{"compound": "niobium disilicide", "space_group": "P6222, No. 180", "system": "C40, [01-10](0001) shear, all other σ_ij = 0", "method": "PBEsol", "true shear stress at a shear strain of 1.4% [GPa]": 1.93, "true shear stress at a shear strain of 3.5% [GPa]": 4.81, "true shear stress at a shear strain of 7% [GPa]": 9.50, "true shear stress at a shear strain of 10.5% [GPa]": 13.9, "true shear stress at a shear strain of 14% [GPa]": 17.7, "true shear stress at a shear strain of 17.5% [GPa]": 20.6}
{"compound": "aluminum arsenide", "space_group": "F-43m, No. 216", "system": "sheared along [1-10] on (110), cell otherwise free to relax", "method": "r2SCAN", "true shear stress at a shear strain of 42% [GPa]": 8.29, "true shear stress at a shear strain of 45.5% [GPa]": 8.52, "true shear stress at a shear strain of 49% [GPa]": 8.68, "true shear stress at a shear strain of 52.5% [GPa]": 8.41}